Crystal	Case	Theory	Remark	Result
an adlayer of atomic I on Al-terminated γ-TiAl(110)	1.37 nm² cell	rev-vdW-DF2	the surface itself rearranges	work function at a coverage of 7.3 per nm² 5.17 eV; mean atoms-in-molecules (Bader) net charge per adsorbate at 7.3 per square nanometre -0.66 e
dichloro(tetramethylethylenediamine)cobalt adsorbed on hydroxylated α-Al2O3(0001), with 15.3 bridging OH per nm²	coverage 0.73 × 10¹⁴ cm⁻², molecular state	HSE06-D3//r2SCAN+rVV10	not checked against measurements	adsorption energy E_ads (negative = exothermic) -1.25 eV